compound & system & theory & remark & result \\
\hline
In on Hf's site near the interface of amorphous HfO2 on amorphous InGa3Zn2O8 & 0.6 Å into the amorphous HfO2 from interface 2, at a site bonded to 6 O & TASK & one site in one model; includes a wider rearrangement of the stack; involves a charge at which the stack's own anions bond to each other; not converged with the cell's size; the same calculation in HSE06 missed its lab check & transition level above valence band of amorphous InGa3Zn2O8 (+1/-1) 0.69 eV \\
substitutional Ga on an Al site near the amorphous Al2O3/amorphous InGa3Zn2O8 interface & d = 0.3 Å from interface 2 into a-Al2O3, local coordination 4 × O & HISS & one site in one model; involves a charge at which the stack's own anions bond to each other; the same calculation in HSE06 missed its lab check & transition level above valence band of amorphous InGa3Zn2O8 (+2/0) 1.60 eV \\